First-principles data

At the DFT (r2SCAN) level, rhombohedral NiSi16N31 (space group R3, No. 146) shows a shear modulus of 310 GPa and a Young's modulus of 708 GPa.